Computed values

Within rev-vdW-DF2, the reaction Al(MeCp)(CH3)* → Al(MeCp)* + CH3* on Al/Sc-terminated Al3Sc(111) is found to have a Al-C distance in the transition state (breaking bond) of 2.43 Å, a magnitude of the transition state's imaginary frequency (rigid slab) of 154 cm-1, a net Bader charge on the adsorbate in the transition state of -0.78 e and a zero-point correction to the forward barrier of -0.01 eV.
Within rev-vdW-DF2, Al(C2H5)F2 adsorbed on the Al/Rh termination of RhAl(110) (remark: this method missed its lab check) is found to have an adsorption energy (negative if bound) of -1.93 eV and a formation energy (against Al(s), CH4(g), HF(g) and H2(g)) of -3.18 eV.
Within LDA, Pca2₁ ZrO2 with 6.25% Ge on the cation sites (stress-free, one quasi-random Zr30Ge2O64 cell, uniform polarization reversal through the tetragonal structure) (remark: the same calculation in r2SCAN+rVV10 missed its lab check; real films switch at far lower fields) is found to have an intrinsic coercive field from the path's steepest slope (forward) of 12.8 MV/cm and an intrinsic coercive field from the path's steepest slope (backward) of 11.1 MV/cm.
atomic B on the ferromagnetic Co(0001) surface (2.1 B atoms/nm², most stable site) was studied in r²SCAN+rVV10 on rescaled rev-vdW-DF2 geometries (remark: the same calculation in rev-vdW-DF2 missed its lab check on pure metals), where its adsorption energy (B taken from gaseous BH3 minus 3/2 H2, negative if exothermic) equals -0.05 eV.